Computed values

Crystal, Space group, System, Method, Result
Ba₄SiGe₃N₈, P-4, -, TASK, absorption edge at α = 10 μm⁻¹ 4.461 eV; R(589 nm) 15.23 %; refractive index at a wavelength of 589 nm 2.280; extinction coefficient κ (λ = 589 nm) 0.000; refractive index at a wavelength of 193 nm 2.552; extinction coefficient κ (λ = 193 nm) 1.065
Cs2BiF6, P-3m1, "(10-10) surface, 5.6 Å film", HSE06, work function 5.16 eV
Ca5AuSi2, Fmmm, -, HISS, D(E) averaged from about 0.4 eV below to about 0.4 eV above E_F 0.412 states/eV per atom
MnPd₂Al₄, C2/m, -, AM05, D(E) averaged from about 0.4 eV below to about 0.4 eV above E_F 0.544 states/eV per atom; spin polarisation near the Fermi level -44.41 %; largest single-site spin moment (m_max) 2.744 μ_B
Mg₃NiIn₃Ge₂(10-10) surface, P-62m, 18.8 Å thick film, PBEsol, work function 4.00 eV
Ca₂SnO₄, Pbam, "zinc-on-tin substitution, substituted fraction x = 1/4", r²SCAN, net magnetic moment of the simulation cell (spin only) 2 μ_B; largest single-site spin moment (m_max) 0.300 μ_B
Cu₄Si₂SeS₅, Cm, -, r²SCAN, cell volume per atom 18.0 Å³/atom
Hf2TiGa2, P4/mbm, "(100) surface, 3.5 Å film", PBEsol, work function 4.17 eV